| formula | space group | case | method | electronic density of states near the Fermi level (within about 0.2 eV) [states/eV per atom] | energy relative to the unstrained structure [meV atom⁻¹] | mean in-plane normal stress in the tension-positive convention [GPa] |
|---|---|---|---|---|---|---|
| In3Te2S | P-3m1 | +1.5% biaxial strain in the (0001) plane, other dimensions held | PBE | 0.464 | 3.761 | 1.336 |